Simulation summary

* stannite Cu2HgSnSe4 (space group I-42m), 119Sn Mössbauer spectrum: r2SCAN Sn isomer shift δ (vs. CaSnO3 or SnO2) 1.93 mm/s, tin quadrupole splitting Δ 0.16 mm/s, main component Vzz of the EFG tensor at Sn -1.92 ×10²¹ V/m², electric field gradient asymmetry η at the tin nucleus 0.00